First-principles data

crystal; space group; theory; remark; computed band gap [eV]; experimental value
SrCaTi₂O₆; R3, rhombohedral; HSE06; -; 4.14; -
YO(NO₃); C2/m, monoclinic; HSE06+D3; -; 5.23; -
Y₂WO₆; P2₁2₁2₁, orthorhombic; HSE06; -; 5.09; -
ScGaTe₃; Pnma, orthorhombic; G0W0 with spin-orbit coupling; -; 1.48; -
AgBiF₄; I4₁/amd, tetragonal; r2SCAN; -; 3.37; -
Lu3Mg2GaGe2O12; I41/a; HSE06; -; 4.98; -
Th₃ZrNi₄; Pmm2, orthorhombic; r2SCAN; -; 0.00; -
RbAlTiO₄; P1̄, triclinic; an optimally tuned hybrid with spin-orbit coupling; -; 6.18; -
AgMn₄Se₈; F4̄3m, cubic; r2SCAN; -; 0.00; -
Sr₂NCl; R3̄m, rhombohedral; r2SCAN+rVV10; -; 2.12; -
NaIn₂₆As₂₆I; R3m, rhombohedral; HSEsol; -; 0.38; -
UCo₂Ge₂; I4/mmm, tetragonal; r2SCAN; -; 0.00; band gap 0 eV (LT, ThCr2Si2 type, a metal, no gap)
CuMg8Ni15O24; Cm; HSE06; -; 3.02; -
CdZn₂I₅; C2/m, monoclinic; r2SCAN+rVV10; -; 2.67; -
Dy2Au2Sn; P42/mnm; r2SCAN; 4f levels left out; 0.00; -
Sr3Al3Ge2SbO14; P321; r2SCAN; -; 4.36; -
RbOs(PO4)2; C2/m; HSE06; -; 2.46; -
TiNbIr₂B₅; P3̄m1, trigonal; r2SCAN; -; 0.00; -
Er₈AuAl₇O₂₄; P1̄, triclinic; r2SCAN0; 4f levels left out; 3.58; -
Ag₈Hg₃HfSn₃TcTe₈Se₈; C2, monoclinic; HSE06; -; 0.56; -
Ni₃MnO₅; C2/m, monoclinic; r2SCAN+U; -; 1.64; -
Mg3HfSn4I18; P3; HSE06; -; 2.27; -
MgCdTe₂; I4̄2d, tetragonal; HSEsol; -; 2.38; -
Zn₂Ti₃O₈; P6₃mc, hexagonal; HSE06; -; 4.12; -